According to PBEsol, cubic CoP₂ (#205) has a lowest ω_opt(Γ) (< 0 if imaginary) of -67.28 1/cm. At the PET-OMat-S (machine-learned potential) level, YRuPt (Imma) shows a lowest ω_opt(Γ) (< 0 if imaginary) of 43.87 1/cm. According to PET-MAD-S 1.6 (machine-learned potential), HgAlInS2Te2 (C2) has a lowest ω_opt(Γ) (< 0 if imaginary) of 36.53 1/cm. According to PET-OMat-S (machine-learned potential), rhombohedral PdHg₆ (#166) has a lowest ω_opt(Γ) (< 0 if imaginary) of 10.15 1/cm. At the PBEsol level, hexagonal AsSeF (#186) shows a lowest ω_opt(Γ) (< 0 if imaginary) of 16.68 1/cm, a mean clamped-ion dielectric constant of 8.536 and a long-wavelength index of refraction (isotropic average) of 2.922. According to EAM (force field), monoclinic FeNi₈Ag₂ (#12) has a lowest ω_opt(Γ) (< 0 if imaginary) of 95.45 1/cm. At the PET-OMat-S+D3(BJ) (machine-learned potential) level, C2H6Br5SeTa (Cmc21) (at 4 GPa) shows a lowest ω_opt(Γ) (< 0 if imaginary) of 16.10 1/cm. According to PBEsol, tetragonal Ni₁₂In₃Sn (#123) has a lowest ω_opt(Γ) (< 0 if imaginary) of 69.65 1/cm. According to PET-OMAD-S (machine-learned potential), monoclinic ordered Cd₀.₈Hg₀.₂S₀.₂Te₀.₈ (#8) has a lowest ω_opt(Γ) (< 0 if imaginary) of 23.55 1/cm. According to EAM (force field), ZrAu8 (I4/mmm) has a lowest ω_opt(Γ) (< 0 if imaginary) of 54.94 1/cm. According to optB88-vdW, rhombohedral COTe (#160) (at 2 GPa) has a lowest ω_opt(Γ) (< 0 if imaginary) of 122.2 1/cm. At the PET-OMat-S (machine-learned potential) level, tetragonal Hf₈V (#139) shows a lowest ω_opt(Γ) (< 0 if imaginary) of -50.23 1/cm.